DFT results

largely disordered Be<sub>3</sub>Ta/hafnium oxide gate stack, with 2 interfacial O atoms per nm² by r2SCAN meta-GGA (remark: a learned potential made the glass; this method failed its lab check) => EWF 3.817 eV
crystalline Hf<sub>3</sub>VN<sub>4</sub>/alumina gate stack, with 2 interfacial O atoms per nm² by r2SCAN meta-GGA (remark: a learned potential made the glass; this method failed its lab check) => EWF 3.971 eV
TcY/alumina gate stack by r2SCAN meta-GGA (remark: a learned potential made the glass; this method failed a lab check: effective work function on HfO₂) => EWF 3.371 eV
largely disordered CuHf/hafnium oxide gate stack, with 2 interfacial O atoms per nm² by r2SCAN meta-GGA (remark: a learned potential made the glass; this method failed its lab check) => EWF 3.558 eV